β-platinum(II) iodide, (010)-oriented surface, 8.5 Å thick by HSE (remark: doubtful: the step to a band edge, which was taken from another method's bands, may not hold here) → ionization energy 5.77 eV